Pd-for-Ta substitution in amorphous Ru$_{50}$Ta$_{50}$, mean over sites by DFT (r2SCAN) (remark: this method missed its lab check; a learned potential made the glass; only 2 sites gave a value; sites were chosen for an easy hop of the host's atom) → activation energy of the vacancy hop relative to Ta's own (barrier difference less binding) 0.19 eV
Al-for-Ta substitution in amorphous Ir$_{45}$Ta$_{55}$, mean over sites by DFT (r2SCAN) (remark: this method missed its lab check; a learned potential made the glass; only 2 sites gave a value; sites were chosen for an easy hop of the host's atom) → activation energy of the vacancy hop relative to Ta's own (barrier difference less binding) 0.01 eV